Simulation summary

According to PBEsol, substitutional Fe on the vanadium site in orthorhombic O$_5$V$_2$ [No. 59] (1-in-8 replacement) (remark: doubtful: the cell isn't fully relaxed) has a total magnetic moment per cell of 3 Bohr magnetons and a largest on-site spin moment of 1.783 Bohr magnetons.
At the r2SCAN+rVV10 level, the (0 0 1) surface of Cu$_6$NiSc$_2$ [No. 12] (11.2-Å-thick slab) shows an electron work function of 3.58 eV.
At the TASK level, a sheet of Sb2SSe2 [R3m] (1 layer) shows a CBM effective mass of 0.17 m_0.
At the PBEsol level, substitutional W on the Ta site (site 1 of 3) in ordered Ta$_{0.75}$Nb$_{1.25}$C [No. 156] (1-in-12 replacement) shows a ΔE$_{sub}$ of 0.74 eV.